Crystal & Theory & Remark & Result \\
\hline
glassy silicon aluminum oxynitride (Al/(Si+Al) = 0.18, N/(N+O) = 0.73) & r²SCAN+rVV10 & a learned potential made the glass; this method failed its lab check; its conductivities tend to be low & AF thermal conductivity at 600 K 1.65 W/(m K) \\
amorphous In47Ga37Zn16 oxide & r²SCAN+rVV10 & a learned potential made the glass; this method failed its lab check; its conductivities tend to be low & AF thermal conductivity at 600 K 0.873 W/(m K) \\
glassy Ag$_{0.05}$Ge$_{0.17}$Se$_{0.5}$S$_{0.28}$ & r²SCAN+rVV10 & a learned potential made the glass; this method failed its lab check; its conductivities tend to be low & AF thermal conductivity at 600 K 0.146 W/(m K) \\
glassy Ti$_{0.83}$Bi$_{0.17}$O$_{1.92}$ & r²SCAN+rVV10 & a learned potential made the glass; this method failed its lab check; its conductivities tend to be low & AF thermal conductivity at 600 K 1.23 W/(m K) \\
glassy Ge$_{0.29}$S$_{0.71}$ & r²SCAN+rVV10 & a learned potential made the glass; this method failed its lab check; its conductivities tend to be low & AF thermal conductivity at 600 K 0.205 W/(m K) \\
amorphous Bi58Nb35Ti7 oxide & r²SCAN+rVV10 & a learned potential made the glass; this method failed its lab check; its conductivities tend to be low & AF thermal conductivity at 600 K 0.698 W/(m K) \\
glassy Zn$_{0.52}$Ga$_{0.38}$Si$_{0.1}$O$_{1.29}$ & r²SCAN+rVV10 & a learned potential made the glass; this method failed its lab check; its conductivities tend to be low & AF thermal conductivity at 100 K 0.450 W/(m K); AF thermal conductivity at 150 K 0.576 W/(m K); AF thermal conductivity at 200 K 0.657 W/(m K); AF thermal conductivity at 250 K 0.711 W/(m K); AF thermal conductivity at 400 K 0.794 W/(m K); AF thermal conductivity at 500 K 0.819 W/(m K) \\
amorphous Ge24Sb15Se40Te21 & r²SCAN+rVV10 & a learned potential made the glass; this method failed its lab check; its conductivities tend to be low & AF thermal conductivity at 100 K 0.132 W/(m K); AF thermal conductivity at 150 K 0.139 W/(m K); AF thermal conductivity at 200 K 0.141 W/(m K); AF thermal conductivity at 250 K 0.143 W/(m K); AF thermal conductivity at 400 K 0.144 W/(m K); AF thermal conductivity at 500 K 0.144 W/(m K) \\